First-principles data

With r2SCAN meta-GGA, we obtain for a trirutile CuTa$_2$O$_6$(001) slab (terminated by a half-occupied layer of CuO$_2$, with TaO$_2$ beneath) an atom-projected moment m of the Cu atoms closest to the surface of 0.54 Bohr magnetons.
Calculations on a CdI2-type TiCl$_2$(11$\bar{2}$2) slab (terminated by a half-occupied layer of Cl, with Ti, 2 Cl and Ti beneath) with r2SCAN+U+rVV10 yield an atom-projected moment m of the Ti atoms closest to the surface of 1.50 Bohr magnetons.
With r2SCAN+U, we obtain for a NiSn(SO$_4$)$_2$(001) slab [C2/m, no. 12] (terminated by a half-occupied layer of Sn, with O beneath) an atom-projected moment m of the Ni atoms closest to the surface of 1.73 Bohr magnetons.
Calculations on the (001) surface of Sr₂CuTeO₆ (strontium copper tellurate) [No. 87] (top layer a half layer of Sr, then O) with r2SCAN meta-GGA yield an atom-projected moment m of the Cu atoms closest to the surface of 0.64 Bohr magnetons.
Calculations on a LiEuSb(001) slab [Pnma, no. 62] (Eu-terminated, with Sb beneath) with r2SCAN+rVV10 yield an atom-projected moment m of the Eu atoms closest to the surface of 6.93 Bohr magnetons.
Calculations on the (101) surface of CoPO3F·3H2O [P-1] (ending in O over FH) with r2SCAN+U+rVV10 yield an atom-projected moment m of the Co atoms closest to the surface of 2.62 Bohr magnetons.
With r2SCAN+rVV10, we obtain for a Ba$_3$AlO(110) slab [Pm$\bar{3}$m, no. 221] (terminated by a half-occupied layer of Ba, with BaAlO beneath) an atom-projected moment m of the Al atoms closest to the surface of 0.29 Bohr magnetons.
With r2SCAN+rVV10, we obtain for the (01-12) surface of MnPSe3 [R-3] (ending in half a plane of Se over Mn, 2 Se and P) an atom-projected moment m of the Mn atoms closest to the surface of 4.28 Bohr magnetons.
Calculations on a Fe$_4$Pt(101) slab [I4/m, no. 87] (Fe-terminated, with Fe and Pt beneath) with r2SCAN meta-GGA yield an atom-projected moment m of the Fe atoms closest to the surface of 3.19 Bohr magnetons and an atom-projected moment m of the Pt atoms closest to the surface of 0.44 Bohr magnetons.
With r2SCAN meta-GGA, we obtain for a Fe$_3$O$_4$(101) slab [Imma, no. 74] (terminated by a half-occupied layer of Fe, with Fe and 4 O beneath) an atom-projected moment m of the Fe atoms closest to the surface of 3.12 Bohr magnetons.
Calculations on an YbCoC$_2$(100) slab [Amm2, no. 38] (terminated by a half-occupied layer of Yb, with CoC$_2$ beneath) with r2SCAN meta-GGA yield an atom-projected moment m of the Yb atoms closest to the surface of 0.21 Bohr magnetons and an atom-projected moment m of the Co atoms closest to the surface of 0.74 Bohr magnetons.
Calculations on the (100) surface of Ti4NbBi4 [I4/m] (ending in Bi over Ti) with r2SCAN meta-GGA yield an atom-projected moment m of the Ti atoms closest to the surface of 0.33 Bohr magnetons.
With r2SCAN meta-GGA, we obtain for a beta-Na$_2$CuP$_2$O$_7$(001) slab (terminated by a half-occupied layer of CuO$_2$, with O beneath) an atom-projected moment m of the Cu atoms closest to the surface of 0.65 Bohr magnetons.
Calculations on a L12 Ni$_3$Ga(110) slab (terminated by a half-occupied layer of NiGa, with 2 Ni beneath) with r2SCAN meta-GGA yield an atom-projected moment m of the Ni atoms closest to the surface of 0.53 Bohr magnetons.
With r2SCAN meta-GGA, we obtain for a ZrMn$_6$Sn$_6$(0001) slab [P6/mmm, no. 191] (terminated by a half-occupied layer of Sn, with Sn beneath) an atom-projected moment m of the Mn atoms closest to the surface of 3.87 Bohr magnetons.
With r2SCAN+U, we obtain for the (011) surface of BaNd2NiO5 [Immm] (ending in half a plane of Ba over O) (remark: 4f moments left out) an atom-projected moment m of the Ni atoms closest to the surface of 1.60 Bohr magnetons.
With r2SCAN meta-GGA, we obtain for the (001) surface of TmCoSn [Pnma] (ending in Tm over Sn) (remark: 4f moments left out) an atom-projected moment m of the Co atoms closest to the surface of 1.54 Bohr magnetons.
With r2SCAN meta-GGA, we obtain for a hexagonal perovskite Ba$_3$MgIr$_2$O$_9$(10$\bar{1}$0) slab (terminated by a half-occupied layer of Ba$_2$Mg$_2$, with O beneath) an atom-projected moment m of the Ir atoms closest to the surface of 0.76 Bohr magnetons.
Calculations on the (110) surface of VMn [Pm-3m] (ending in VMn over VMn) with r2SCAN meta-GGA yield an atom-projected moment m of the V atoms closest to the surface of 2.26 Bohr magnetons and an atom-projected moment m of the Mn atoms closest to the surface of 3.33 Bohr magnetons.
Calculations on a Ti$_3$Bi$_2$(01$\bar{1}$2) slab [R$\bar{3}$m, no. 166] (Bi-terminated, with Ti beneath) with r2SCAN meta-GGA yield an atom-projected moment m of the Ti atoms closest to the surface of 0.84 Bohr magnetons.
With r2SCAN meta-GGA, we obtain for a LaCoZn$_2$(010) slab [Cmcm, no. 63] (La-terminated, with 2 Zn beneath) an atom-projected moment m of the Co atoms closest to the surface of 1.69 Bohr magnetons.
Calculations on the (111) surface of Sr2NiTeO6 [Fm-3m] (ending in half a plane of Ni over SrO3) with r2SCAN+U yield an atom-projected moment m of the Ni atoms closest to the surface of 1.51 Bohr magnetons.
Calculations on a NaCl-type GdTe(111) slab (terminated by a half-occupied layer of Te, with Gd beneath) with r2SCAN+rVV10 yield an atom-projected moment m of the Gd atoms closest to the surface of 7.21 Bohr magnetons.
With r2SCAN meta-GGA, we obtain for a Cs$_3$PuO$_4$(OH)$_2$·3H$_2$O(111) slab [C2/c, no. 15] (terminated by H (out of OH), with O (out of OH), H (out of OH), CsH, H, O (out of OH) and H beneath) an atom-projected moment m of the Pu atoms closest to the surface of 0.95 Bohr magnetons.
Calculations on a MnRhSi(100) slab [Pnma, no. 62] (Mn-terminated, with Rh beneath) with r2SCAN meta-GGA yield an atom-projected moment m of the Mn atoms closest to the surface of 3.98 Bohr magnetons.
Calculations on a NaFeMo$_2$O$_8$(10$\bar{2}$) slab [C2/c, no. 15] (O-terminated, with O beneath) with r2SCAN+U yield an atom-projected moment m of the Fe atoms closest to the surface of 3.93 Bohr magnetons.
With r2SCAN meta-GGA, we obtain for an AgPtTeO$_6$(110) slab [C2/c, no. 15] (terminated by PtO (out of PtTeO$_2$), with a half-occupied layer of O, a half-occupied layer of O, TeO (out of PtTeO$_2$) and O beneath) an atom-projected moment m of the Ag atoms closest to the surface of 0.30 Bohr magnetons.
With r2SCAN meta-GGA, we obtain for a L12 Ni$_3$Al(110) slab (terminated by a half-occupied layer of Ni, with NiAl beneath) an atom-projected moment m of the Ni atoms closest to the surface of 0.47 Bohr magnetons.
With r2SCAN meta-GGA, we obtain for a CaCr$_2$Al$_{10}$(210) slab [P4/nmm, no. 129] (terminated by Al (out of 4 Al), with Cr (out of CrAl), Al (out of CrAl), 3 Al (out of 4 Al) and 2 Al beneath) an atom-projected moment m of the Cr atoms closest to the surface of 3.29 Bohr magnetons.
With r2SCAN meta-GGA, we obtain for a URhGa$_5$(001) slab [P4/mmm, no. 123] (terminated by a half-occupied layer of Rh, with 2 Ga beneath) an atom-projected moment m of the U atoms closest to the surface of 2.08 Bohr magnetons.
With r2SCAN meta-GGA, we obtain for the (101) surface of Cr3C2 [Pnma] (ending in C over Cr, Cr and CrC) an atom-projected moment m of the Cr atoms closest to the surface of 1.55 Bohr magnetons.
With r2SCAN meta-GGA, we obtain for a WFeB(100) slab [Pnma, no. 62] (B-terminated, with Fe beneath) an atom-projected moment m of the Fe atoms closest to the surface of 2.68 Bohr magnetons.